Compound	System	Method	Remark	Result
hydroxylated m-HfO2(-111) with 2.3 terminal and 2.3 bridging OH plus 2.3 H2O per nm²	etch step *Hf + *OH + HF(g) + HF(g) → *Hf-F + HF(g) + H2O(g) (HF turning OH into H2O, with a second HF as the proton's relay), 1.31 nm² supercell	HSE06-D3(BJ)//r²SCAN+rVV10	not checked against measurements; a barrierless path may exist; a higher saddle may lie on the way; a lower path may exist; the product is barely a minimum; the saddle covers only a later part of the step; the saddle covers only part of the step	reverse barrier from the adsorbed products 0.06 eV
gas-phase reaction SiI3N(C(CH3)(NCH(CH3)2))(CH(CH3)2) → SiI2N(C(CH3)(NCH(CH3)2))(CH(CH3)2) + I	-	r²SCAN-D4//PBE0-D3(BJ)	-	enthalpy of reaction at 298 K 233.6 kJ/mol
densified SiO2 glass	reaction Si-O + H2O → Si-OH + H-O of one molecule with one Si-O bond, TS, one representative site with initial d(Si–O) = 1.61 Å and ∠Si–O–Si = 143°, attacked Si neighbors 4 O, leaving O neighbors 2 Si	r²SCAN+rVV10	the glass is a bond-switching model	imaginary-mode wavenumber with the rest of the host held rigid 315 cm^-1; distance between the attacked Si and the leaving O 1.87 Å; Si–O_mol distance at the attacked Si 1.79 Å; distance d(O–H) between the molecule's O and the H being transferred 1.39 Å; distance of the transferred hydrogen atom from the leaving oxygen atom 1.08 Å
bare a-InGaZnO4 surface	surface Zn atom (bonded to 3 O, and to O of the adsorbate; 1.8 Å below the adsorbate-free surface's top heavy atom) beside intact adsorbed dicobalt hexacarbonyl tert-butylacetylene, at a coverage of 0.86/nm²	PBEsol ΔSCF on r²SCAN+rVV10 geometries	its lab check passed, but had no case like this; one small patch, and a learned potential made the glass	EB(Zn 2p3/2) − EB(substrate Zn 2p3/2) 0.59 eV